Computed values

[DFT (PBEsol)] Fe2MnPdNi4 [P4/mmm]: magnetic moment = 1.4 Bohr magnetons per atom
[mBEEF] Fe2Au6Li [C2/m]: magnetic moment = 0.7 Bohr magnetons per atom
[MS-B86bl] Hf2Mn4Al3 [P-3m1], spins ferromagnetic: magnetic moment = 0.3 Bohr magnetons per atom
[HSE06 hybrid DFT] CrPt3S8 [C2/m]: magnetic moment = 0.2 Bohr magnetons per atom
[r2SCAN meta-GGA] CsRb2MnO4 [I-42m], at 1 GPa: magnetic moment = 0.2 Bohr magnetons per atom
[SCAN+rVV10] Fe7InCN [F-43m]: magnetic moment = 1.7 Bohr magnetons per atom
[r2SCAN meta-GGA] SrFe2Se6 [P-31m]: magnetic moment = 0.7 Bohr magnetons per atom
[DFT-LDA] VCu6In [P4/mmm], on the lattice of VPd6In: magnetic moment = 0.3 Bohr magnetons per atom
[r²SCAN+SOC] Sc3FeN [Pm-3m]: magnetic moment = 0.1 Bohr magnetons per atom
[HSE06 hybrid DFT] MnZn2WO6 [P1], spins parallel: magnetic moment = 0.5 Bohr magnetons per atom
[TASK] CuMnS2 [P63/mmc], on the lattice of CuCoS2: magnetic moment = 1.0 Bohr magnetons per atom
[DFT (PBEsol)] Fe3Al [Fm-3m], -2% biaxial strain in the (111) plane: magnetic moment = 1.4 Bohr magnetons per atom; vs measured: unstrained Fe3Al (Fm-3m): saturation moment per atom = 1.3 μB
[r2SCAN meta-GGA] MnTeS2 [R-3m], -1% biaxial strain in the (0001) plane: magnetic moment = 1.1 Bohr magnetons per atom
[HSE03] Y5CoHg4 [P4/mmm], at 2 GPa: magnetic moment = 0.1 Bohr magnetons per atom
[DFT-LDA] CrBiS2 [R-3m]: magnetic moment = 0.0 Bohr magnetons per atom
[HSE06 hybrid DFT] MnRuPtGa [R3m]: magnetic moment = 0.0 Bohr magnetons per atom
[r2SCAN meta-GGA] Mn3Pd4In [I4/mmm], at 4 GPa (remark: not the ground state): magnetic moment = 1.7 Bohr magnetons per atom
[DFT (PBEsol)] CrPd5Te [P4/mmm]: magnetic moment = 0.0 Bohr magnetons per atom
[DFT (PBEsol)] PrVOSe2 [C2/m], -1.5% biaxial strain in the (001) plane, other dimensions held: magnetic moment = 0.8 Bohr magnetons per atom
[DFT-LDA] Sc3Ag3VTe8 [R-3m]: magnetic moment = 0.1 Bohr magnetons per atom
[r2SCAN meta-GGA] Y2Co6Al3B [P-6m2], -1% uniaxial strain along [0001] (remark: doubtful): magnetic moment = 0.3 Bohr magnetons per atom
[HSE06 hybrid DFT] CeCuHf2N4 [Cmcm], +2.4% biaxial strain in the (001) plane: magnetic moment = 0.1 Bohr magnetons per atom
[vdW-DF-cx] CuSbF6 [R-3]: magnetic moment = 0.0 Bohr magnetons per atom
[WC] MnAs2O6 [P-31m], spins parallel: magnetic moment = 0.6 Bohr magnetons per atom